Simulation summary

[HISS] LaMnO6Sb (11-20) (#149), 10.2 Å thin film: ionization potential = 8.3 eV
[vdW-DF-cx] Ga2InTe3 (#12), 2D form, 2 ML: ionization potential = 4.9 eV
[DFT-PBEsol] BaCuO2 (P3121), (10-10) surface, 6.5 Å film: ionization potential = 2.8 eV
[DFT-PBEsol] PbS2Sn (100) (#59), 8.2 Å thin film: ionization potential = 4.5 eV
[TM] AlGa4N2P3, (11-20) thin film, approximately 7 Å thick, indexed in the unit cell of the ordered structure: ionization potential = 5.5 eV
[DFT (r2SCAN)] ordered GaAs0.5Sb0.5 (100) (#31), 10.4 Å thin film: ionization potential = 4.9 eV
[r2SCAN+rVV10] Br6Tl2Zr (#148), 2D form, 3 ML: ionization potential = 7.0 eV
[r2SCAN+D3(BJ)-ATM] BeZnGe2As4 (I-4), (100) surface, 8.3 Å film: ionization potential = 5.1 eV